DFT results

chalcopyrite GaAlAs2 (I-42d), As on Al's site | HSE | double donor level (+/2+) above E<sub>v</sub> 0.61 eV | double donor level (+/2+) below E<sub>c</sub> 1.47 eV | donor level (0/+) above E<sub>v</sub> 1.03 eV | donor level (0/+) below E<sub>c</sub> 1.05 eV
Cd<sub>2</sub>MgS<sub>3</sub> (Imm2), substitutional Al impurity at the Mg site (AlMg), in the growth that favours it most | r2SCAN with HSE06 band edges | formation energy for E<sub>F</sub> in the middle of the band gap -0.71 eV
SrZn (P63/mmc) | r2SCAN+rVV10 | volume magnetization μ<sub>0M</sub> 0.011 T | spin polarization P at the Fermi energy -1 %
monoclinic Y<sub>4</sub>Al<sub>2</sub>O<sub>9</sub>(110) slab, terminated by O (out of 3 O), with Y, 2 O (out of 3 O) and O beneath, from the bulk band edges | r²SCAN | valence band maximum below the vacuum level 6.23 eV
GdNiZn(10-10) slab (P-62m), Ni-terminated, with Gd beneath | r²SCAN | electron work function 3.55 eV
KReO4 (I41/a), (101) surface, ending in K over O, from the bulk band edges | HSE | electron affinity (EA) 2.07 eV
AlN, H migration by the interstitial mechanism, wurtzite, charge +1 | RPA+ on r2SCAN's orbitals (remark: this method missed its lab check) | migration barrier in the (0 0 1) plane 0.89 eV
Mn4Co11Ga5 (R-3m), neutral Co vacancy, site 6c at 0 0 0.05, Co-rich | r²SCAN | E<sub>f</sub> 0.96 eV
Ca2Fe7O11 (C2/m) | r²SCAN | energy above the convex hull 30 meV per atom | atomization energy per atom 5.32 eV/atom | crystal density 5.13 g/cm^3
cubic yttrium sesquioxide (Ia-3), Si-vacancy pair (SiY–VO) | r²SCAN | E<sub>bind</sub> for Si<sub>Y</sub><sup>+</sup> + V<sub>O</sub><sup>2+</sup> -> (Si<sub>Y</sub>-V<sub>O</sub>)<sup>3+</sup> (isolated defects minus complex) 0.82 eV | E<sub>bind</sub> for Si<sub>Y</sub><sup>+</sup> + V<sub>O</sub><sup>+</sup> -> (Si<sub>Y</sub>-V<sub>O</sub>)<sup>2+</sup> (isolated defects minus complex) 0.52 eV | E<sub>bind</sub> for Si<sub>Y</sub><sup>+</sup> + V<sub>O</sub><sup>0</sup> -> (Si<sub>Y</sub>-V<sub>O</sub>)<sup>+</sup> (isolated defects minus complex) 0.77 eV | E<sub>bind</sub> for Si<sub>Y</sub><sup>-</sup> + V<sub>O</sub><sup>0</sup> -> (Si<sub>Y</sub>-V<sub>O</sub>)<sup>-</sup> (isolated defects minus complex) 1.04 eV
Zn0.25Mg0.75TiO3 (R-3), random alloy | r²SCAN | formation energy from the elements -3.10 eV/atom
AsS<sub>4</sub>Sc<sub>5</sub>(001) slab (Immm), terminated by a half-occupied layer of ScS, with ScS and ScAs beneath | r²SCAN | electron work function 2.54 eV
HfTaN (P4/nmm), (101) surface, ending in Hf over Ta | r²SCAN | tensile surface stress τ averaged over in-plane directions 3.0 N/m
c-diindium trioxide, substitutional vanadium impurity at the In site, site 24d at 0.28 0 0.25 | r2SCAN with HSE06 band edges (remark: further charges may be stable) | emission linewidth at 300 K for hole capture by the +1 charge state 0.53 eV
Ag2InAlTe4 (I-4), (101) surface, ending in Te over Al, Te and In, from the bulk band edges | HSE | electron affinity (EA) 4.13 eV
ferroelectric orthorhombic hafnium(IV) oxide, Mg-Sc pair (MgHf–ScHf) | HSE (remark: the host may rearrange around Mg_Hf–Sc_Hf(+1); shallow levels aren't counted) | max. stable charge state 1 e
NaH<sub>2</sub>AsO<sub>4</sub>·H<sub>2</sub>O(10-1) slab (P2<sub>1</sub>/m), O-terminated, with H and H beneath | r2SCAN+rVV10 | E − E<sub>VBM</sub> of occupied surface states 0.53 eV | tensile surface stress τ averaged over in-plane directions 0.4 N/m
MgO<sub>2</sub>Sr(100) slab (Pnma), terminated by Mg (out of SrMg), with a half-occupied layer of O, Sr (out of SrMg), O, O, SrMg, 2 O, SrMg and O beneath, from the bulk band edges | HSE | valence band maximum below the vacuum level 4.55 eV
Ga3AlN4 (P-43m), (110) surface, ending in GaAlN2 over Ga2N2, from the bulk band edges | HSE | valence band maximum below the vacuum level 6.58 eV
ordered Hf<sub>0.5</sub>Zr<sub>0.5</sub>O<sub>2</sub> (Pc), La-vacancy pair (LaZr–VO), an ordered alloy | r²SCAN | E<sub>bind</sub> for La<sub>Zr</sub><sup>0</sup> + V<sub>O</sub><sup>2+</sup> -> (La<sub>Zr</sub>-V<sub>O</sub>)<sup>2+</sup> (isolated defects minus complex) 0.94 eV | E<sub>bind</sub> for La<sub>Zr</sub><sup>-</sup> + V<sub>O</sub><sup>2+</sup> -> (La<sub>Zr</sub>-V<sub>O</sub>)<sup>+</sup> (isolated defects minus complex) 1.28 eV | E<sub>bind</sub> for La<sub>Zr</sub><sup>-</sup> + V<sub>O</sub><sup>+</sup> -> (La<sub>Zr</sub>-V<sub>O</sub>)<sup>0</sup> (isolated defects minus complex) 1.07 eV | E<sub>bind</sub> for La<sub>Zr</sub><sup>-</sup> + V<sub>O</sub><sup>0</sup> -> (La<sub>Zr</sub>-V<sub>O</sub>)<sup>-</sup> (isolated defects minus complex) 0.36 eV | E<sub>bind</sub> for La<sub>Zr</sub><sup>-</sup> + V<sub>O</sub><sup>2-</sup> -> (La<sub>Zr</sub>-V<sub>O</sub>)<sup>3-</sup> (isolated defects minus complex) 0.31 eV
As<sub>3</sub>GeInZn (Cm), substitutional O impurity at the As site (OAs), site 2a at 0.83 0 0.6 | HSE | donor level (0/+) above E<sub>v</sub> 0.30 eV | donor level (0/+) below E<sub>c</sub> 0.00 eV
wurtzite beryllium monoxide | r²SCAN | energy above the convex hull 0.0 meV per atom | atomization energy per atom 6.30 eV/atom | crystal density 3.03 g/cm^3; vs lab value: cohesive energy 6.12 eV per atom (heats of formation), density 3000 kg/m³, or 3 g/cm³ (300 K)
In4Se3S2 (C2/m), (100) surface, ending in In over Se | r2SCAN+rVV10 | tensile surface stress τ averaged over in-plane directions 0.2 N/m
CdCl<sub>2</sub>O<sub>2</sub>Pb<sub>2</sub>(20-3) slab (C2/m), Cl-terminated, with O beneath, from the bulk band edges | r2SCAN+rVV10 | valence band maximum below the vacuum level 6.40 eV
Ge<sub>7</sub>Y<sub>3</sub>(001) slab (Cmmm), terminated by Ge (out of 5 Ge), with Y<sub>3</sub>Ge<sub>2</sub> beneath | r²SCAN | electron work function 4.16 eV
AsOSbSr<sub>4</sub> (I4mm), O vacancy (VO), in the growth that favours it most | r2SCAN+rVV10 with HSE06 band edges (remark: further charges may be stable) | formation energy for E<sub>F</sub> in the middle of the band gap 0.02 eV
BaN<sub>8</sub>OSi<sub>6</sub> (Imm2), O vacancy (VO) | r2SCAN with HSE06 band edges (remark: further charges may be stable) | acceptor level (-/0) above E<sub>v</sub> 4.68 eV | acceptor level (-/0) below E<sub>c</sub> 0.94 eV | double acceptor level (2-/-) above E<sub>v</sub> 4.92 eV | double acceptor level (2-/-) below E<sub>c</sub> 0.71 eV
Cu<sub>2</sub>SSe<sub>3</sub>SnZn (P1) | r2SCAN with HSE06 band edges | p-type pinning level above the valence band edge 0.07 eV | n-type doping limit (E<sub>CBM</sub> − E<sub>F</sub>) 0.25 eV
zirconium(IV) silicate (I4<sub>1</sub>/amd), P-P pair (PSi–PSi) | r²SCAN | metastable double donor level (+/2+) above E<sub>v</sub> 4.79 eV | metastable donor level (0/+) above E<sub>v</sub> 4.31 eV | metastable acceptor level (-/0) above E<sub>v</sub> 5.23 eV | metastable double acceptor level (2-/-) above E<sub>v</sub> 4.70 eV | metastable triple acceptor level (3-/2-) above E<sub>v</sub> 5.36 eV
GePRb<sub>3</sub>Se<sub>7</sub> (P-1), substitutional I impurity at the Se site (ISe), site 2i at 0.47 0.48 0.7 | HSE | donor level (0/+) above E<sub>v</sub> 1.20 eV | donor level (0/+) below E<sub>c</sub> 1.30 eV | acceptor level (-/0) above E<sub>v</sub> 1.38 eV | acceptor level (-/0) below E<sub>c</sub> 1.12 eV
germanium disulphide (P4<sub>2</sub>/nmc), substitutional Yb impurity at the Ge site (YbGe), in the growth that favours it most | r2SCAN+rVV10 with HSE06 band edges (remark: further charges may be stable) | formation energy for E<sub>F</sub> in the middle of the band gap 2.05 eV
GeMgSb<sub>2</sub> (I-42d), substitutional Li impurity at the Mg site (LiMg) | r2SCAN+rVV10 with HSE06 band edges | acceptor level (-/0) above E<sub>v</sub> 0.02 eV | acceptor level (-/0) below E<sub>c</sub> 0.98 eV